Calculated properties

Crystal; Case; Functional; Remark; Initial-state contribution to the O 1s binding energy shift from the average over O atoms in the defect-free film [eV]; O 1s binding energy shift without final-state effects, relative to the same atom in the absence of the defect [eV]
amorphous Ga-Zn oxide (Ga:Zn = 1:1); "O atom (bonded to 2 Ga and 1 Zn; to 3 Ga and 1 Zn without the defect; 3.05 Å from the defect) at an O vacancy (charge 0; the missing O was bonded to 2 Ga and 1 Zn; nearest metals Ga at 1.2 Å, Ga at 1.7 Å, Zn at 2.7 Å, Ga at 3.1 Å and Zn at 3.3 Å)"; r2SCAN meta-GGA; "not checked against measurements; a learned potential made the glass; with the core hole its sign may differ"; -0.08; -0.41